Computed values

gaseous BH(NMe2)2, name: bis(dimethylamino)borane; B2GP-PLYP-D3(BJ)//ωB97X-D3(BJ) (remark: not checked against measurements); adiabatic ionization energy 7.64 eV
CHCHCCHCH* → CHCHC* + C2H2* on Si-terminated PtSi(011) (b < a < c); rev-vdW-DF2 (remark: this method missed its lab check); activation barrier from the adsorbed reactant 2.73 eV
a Si dangling bond (backed by two O and one Si) near the interface of SiO2 on Si(001) (model 2), 0.9 Å into the amorphous SiO2 from interface 1, total charge 0, reaction: Si-H → bare Si + H in a nearby bond; HSE06 + transition-state theory with a kT/h prefactor (remark: one path at one site in one model; more than one step, with one saddle converged; this method missed its lab check); log10 of the zero-point-corrected forward rate per second (at 125 °C) -24.7; log10 of the zero-point-corrected forward rate per second (at 400 °C) -9.1; log10 of the zero-point-corrected reverse rate per second (at 125 °C) 8.8; log10 of the zero-point-corrected reverse rate per second (at 400 °C) 10.7
Pca2₁ HfO2 with an uncompensated oxygen-vacancy concentration of 3.12% of the O sublattice, -2% biaxially strained (001) film, modeled with a cell of Hf32O62; GGA-PBEsol (remark: not checked against measurements); mean static permittivity (at fixed strain) 21.2; static permittivity normal to the film (at fixed strain) 21.7; mean optical permittivity 5.54; static permittivity along the long axis a (at fixed strain) 19.0; static permittivity along b (at fixed strain) 22.8; static permittivity along the polar axis c (at fixed strain) 21.7
a-InGaZnO4, O atom (bonded to 2 In and 1 Ga; to 3 In and 1 Ga without the defect; 2.49 Å from the defect) at an O vacancy (charge 0; the missing O was bonded to 3 In and 1 Ga; nearest metals In at 1.7 Å, In at 2.2 Å, Ga at 2.2 Å, In at 2.3 Å and Ga at 3.5 Å); LAK on r²SCAN geometries (remark: such values missed their lab check; a learned potential made the glass; it may ionize in a larger cell); quadrupole coupling C_Q of ¹⁷O 6.06 MHz
OSG (SiCOH) with a Si-CH2-Si to Si-O-Si ratio of 1:3 (Si32C16O48H32 cell), one CH4 molecule, most stable site in a single supercell, center 3.17 Å from the nearest unperturbed host atom, shortest guest–host distance d(H–H) = 2.69 Å, static; r²SCAN+rVV10 (remark: the glass is a bond-switching model); harmonic wavenumber of the guest with the glass held still (7th highest mode) 1320 cm-1; harmonic wavenumber of the guest with the glass held still (8th highest mode) 1310 cm-1; harmonic wavenumber of the guest with the glass held still (9th highest mode) 1300 cm-1; harmonic wavenumber of the guest with the glass held still (10th highest mode) 170 cm-1; harmonic wavenumber of the guest with the glass held still (11th highest mode) 150 cm-1; harmonic wavenumber of the guest with the glass held still (12th highest mode) 120 cm-1
Rh (space group Fm-3m), free-standing 0.66 nm thick (111) film, 3 atomic layers, with 8 O atoms/nm² adsorbed in an ordered layer on the top face; PBEsol on rescaled r²SCAN geometries (remark: this method missed its lab check on elements' work functions); work function (mean of the top and bottom faces) 5.66 eV
amorphous Ga-Zn mixed oxide with a molar Ga-to-Zn ratio of 1:5, pristine structure from quench run 2; r²SCAN ΔSCF (remark: such values missed their lab check; a learned potential made the glass); change in the mean binding-energy difference O 1s less Ga 2p (relative to crystalline β-Ga2O3) -0.20 eV; change in the mean binding-energy difference O 1s less Zn 2p (relative to crystalline ZnO) -0.33 eV
clean Ru(0001), reaction [C2H5O]* + Hf(OtBu)4 → OtBu* + [C2H5O]Hf(OtBu)3 (Hf(OtBu)4 = tetrakis(tert-butoxo)hafnium) at a full inhibitor layer of ethanol (bound by EtOH → C2H5O* + ½ H2; 5.7 per nm²), less one molecule per cell,, surface cell area 1.57 nm², p = 10 Pa; transition-state theory on optB88-vdW//r²SCAN+rVV10 (remark: not checked against measurements; an unconfirmed saddle; the separated products may be too high; with estimated vibrations); log10 of the net rate per site in s⁻¹, ignoring competing reactions (150 °C) -16.3; log10 of the net rate per site in s⁻¹, ignoring competing reactions (250 °C) -14.2; log10 of the net rate per site in s⁻¹, ignoring competing reactions (350 °C) -12.7
TaN (space group P-62m), O(i) migration, the diffusing oxygen pushes a host nitrogen atom off its site and takes its place along the way; r²SCAN+rVV10 on rescaled r²SCAN geometries (remark: not checked against measurements; a lower path may have been missed); migration barrier for diffusion in three dimensions (without zero-point energy) 5.05 eV; migration barrier for diffusion in three dimensions (with zero-point energy from r2SCAN) 5.01 eV
amorphous indium gallium zinc oxide with an atomic ratio of In:Ga:Zn = 1:2:1, O atom (bonded to 1 In and 2 Ga; 3.22 Å from the defect) at an O vacancy (charge +2; the missing O was bonded to 1 In and 2 Ga; nearest metals In at 1.8 Å, Ga at 1.9 Å, Ga at 2.2 Å, Ga at 3.5 Å and Zn at 3.7 Å); r²SCAN (remark: such values missed their lab check; a learned potential made the glass; includes a lasting rearrangement of the glass); quadrupole coupling C_Q of ¹⁷O 4.53 MHz; field-gradient asymmetry η 0.28
gas-phase dissociation Hf(OMe)4(NCMe)⁺ → Hf(OMe)3(NCMe) + OCH3⁺ (rearranged), NCMe: acetonitrile; ωB97M-V//ωB97X-D3(BJ) (remark: not checked against measurements); dissociation energy at 0 K 3.57 eV